DFT results

Crystal, Case, Method, Remark, ε⊥(0) relative to c at fixed strain, "κ33 (static, fixed strain)"
wz-GaN with a cation-site B concentration of 16.7%, "(0001) film at -3% biaxial strain, one quasi-random Ga40B8N48 cell", r2SCAN meta-GGA, not checked against measurements, 9.06, 11.42
wurtzite Al0.75Sc0.25N with Hf on 6.25% of the cation sites and compensating vacancies on 2.08% of the cation sites, "(0001) film at -3% biaxial strain, one quasi-random Al32Sc12Hf3N48 cell", DFT (PBEsol), not checked against measurements, 9.85, 13.88
wurtzite GaN with Zn on 12.5% of the cation sites and W on 4.17% of the cation sites, "stress-free, one quasi-random Ga40Zn6W2N48 cell", HSE06 hybrid DFT, not checked against measurements, 10.44, 12.37
"wz-AlN:Ga,Lu with 12.5% Ga and 12.5% Lu as percentages of all cation sites", "stress-free, one quasi-random Al36Ga6Lu6N48 cell", DFT (PBEsol), -, 9.17, 10.96
hexagonal wurtzite Al₀.₇₅Sc₀.₂₅N having Zn on 12.5% of its cation sites and compensating vacancies on 4.17% of its N sites, "stress-free, one quasi-random Al30Sc12Zn6N46 cell", HSE06 hybrid DFT, -, 9.32, 13.28
hexagonal wurtzite AlN having Ca on 12.5% of its cation sites and compensating vacancies on 4.17% of its N sites, "stress-free, one quasi-random Al42Ca6N46 cell", r2SCAN meta-GGA, -, 9.28, 11.38